DFT results

zinc and tungsten co-doped Hf0.5Zr0.5O2, antipolar orthorhombic phase (Pbca), at 3.12% and 3.12% of cation sites, respectively, zero stress, one Hf15Zr15ZnWO64 special quasirandom structure (SQS); r2SCAN+rVV10; volume per cation site 33.10 Å³
bulk Ge (Fd-3m) containing Ti_Ge defects at a site fraction of 1.56% (6.8×10²⁰ cm⁻³), periodic charge-neutral doping, pristine r2SCAN lattice constants, SOC not included, using the L-valley conduction band edge; HSE06 on r2SCAN geometries (remark: not checked against measurements); dopant scattering potential for electrons (rms matrix element times cell volume, between states 0.96 Å⁻¹ apart and 0.02 eV from the band edge) 93 eV Å³
α-cristobalite SiO2(101) with 4.9 single Si-OH groups per nm², reaction O-Mn(C5H5)* + HCOOH → O-Mn(O2CH)* + CpH (co-reactant's ligand exchange; following O-H* + MnCp2 → O-Mn(C5H5)* + CpH; the grafted Mn is bonded to one O and one OH of the surface), 1.63 nm² surface cell; ωB97M-V//r2SCAN+rVV10 (remark: r2SCAN+rVV10 missed its lab check on barriers; the reference surface isn't in its lowest form; the reference surface relaxed to a lower form; the surface rearranged as it relaxed); activation barrier (from the adsorbed state) 0.62 eV; transition-state energy (relative to the separated reactants) -0.35 eV; reverse barrier (from the adsorbed products) 0.84 eV; overall barrier (largest rise from any state to a later one, desorption included) 0.70 eV
LaCl3(10-10), ligand transfer Cl* + Zn(C2H5)2 → C2H5* + ZnCl(C2H5), which hands C2H5 to a top La atom (originally bonded to 8 Cl), 1.96 nm² cell; HSE06-D3(BJ)//r2SCAN+rVV10 (remark: not checked against measurements); adsorption energy before reaction (negative if bound) -0.96 eV; reaction energy (from the separated reactants to the separated products) 1.01 eV; reaction energy (from the separated reactants to the adsorbed products, before desorption) -0.07 eV; desorption energy of the gaseous product 1.08 eV
molybdenum adatom on the silicon-terminated (101) face of MoSi2 in the C11b structure, lowest-energy termination, no surface reconstruction; DFT (r2SCAN) (remark: this method missed its lab check on pure metals' adatoms; this ideal face wouldn't be stable in equilibrium); migration barrier (along [010]) 0.97 eV
reaction Ru(CO)4* → Ru(CO)3* + CO* on Ru/Si-terminated CsCl-type RuSi(110) precovered with 4.1 I per nm², surface cell area 0.97 nm²; rev-vdW-DF2 (remark: this method missed its lab check on clean surfaces' barriers; the saddle has no imaginary mode on a rigid slab; the saddle is mainly another motion than the bond's breaking); activation barrier from the adsorbed reactant 0.43 eV; energy of the transition state relative to the gas-phase reactant -1.91 eV
OH-terminated amorphous HfO2 (6.7 OH nm⁻²), Si atom (bonded to 4 I, and to 2 O of the surface) of intact adsorbed SiI4, θ = 0.84 nm⁻²; r2SCAN on r2SCAN+rVV10 geometries (remark: one small patch, and a learned potential made the glass; at best metastable, as a reacted form is lower); Bader charge of Si (ground state) 2.21 e; Bader charge of Si (with the core hole, counting its charge) 1.45 e; adsorbate's gain of Bader electrons with the core hole (which overstates the charge transfer) 0.36
wurtzite ZnO (0001) slab model (space group P63mc, 7 cation layers, no substrate), 2×2 cell, with 2 × (OH⁻ added on the positive face and H⁺ added on the negative face), doped with 1 Ga for Zn and 1 N for O per 36 Å² cell, dopants in the outermost cation layer at the polarization's positive face; r2SCAN+rVV10 (remark: not checked against measurements); mean change on doping in the bond vectors of cation layer 1 (counted from the polarization's positive face) 0.52 Å; mean change on doping in the bond vectors of cation layer 2 (counted from the polarization's positive face) 0.12 Å; mean change on doping in the bond vectors of cation layer 3 (counted from the polarization's positive face) 0.04 Å; mean change on doping in the bond vectors of cation layer 4 (counted from the polarization's positive face) 0.01 Å; mean change on doping in the bond vectors of cation layer 5 (counted from the polarization's positive face) 0.01 Å; mean change on doping in the bond vectors of cation layer 6 (counted from the polarization's positive face) 0.00 Å